Formula & Case & Method & Remark & Result \\
\hline
amorphous gallium zinc oxide with an atomic Ga:Zn ratio of 1:2 & Zn atom (bonded to 3 O at 1.87 to 1.92 Å), defect-free, melt-quenched sample 7 & HSE06 on r2SCAN geometries & such values missed their lab check; a learned potential made the glass & quadrupole coupling C_Q of ⁶⁷Zn 51.8 MHz \\
In-Ga-Zn oxide (amorphous, 1:3:2 metal atomic ratio) & Zn atom (neighbours O at 1.87, 1.92, 1.97 and 2.30 Å; nearest metal Ga at 2.87 Å; 2.61 Å from the defect) at an O vacancy (charge +2; the missing O was bonded to 2 Ga and 1 Zn; nearest metals Ga at 1.9 Å, Zn at 2.6 Å, Ga at 2.6 Å, Ga at 3.3 Å and Zn at 3.4 Å) & LAK on r2SCAN geometries & such values missed their lab check; a learned potential made the glass & quadrupole coupling C_Q of ⁶⁷Zn 33.9 MHz; field-gradient asymmetry η 0.58 \\